Computed values

Formula; System; Method; Remark; ²⁷Al isotropic hyperfine coupling constant [MHz]; Axial part b of the aluminum-27 hyperfine interaction (A∥ = A_iso + 2b) [MHz]
α-aluminum(III) oxide; Al vacancy defect next to Hf incorporated on the Al sublattice, charge -3, spin 1/2, about C1 symmetry, nucleus: Al with 6 O at 1.86 to 1.95 Å, part of the defect, 3.58 Å from the atom with the most spin; r2SCAN on HSE06 geometries; the isotropic part lacks core polarization; 6.25; 0.55
zircon-type hafnium(IV) silicate; La incorporated on the Hf sublattice next to Al incorporated on the Si sublattice, charge -1, spin 1/2, about C1 symmetry, nucleus: Al with 4 O at 1.69 to 1.75 Å, part of the defect, 1.75 Å from the atom with the most spin; r2SCAN on HSE06 geometries; the isotropic part lacks core polarization; -25.3; 0.85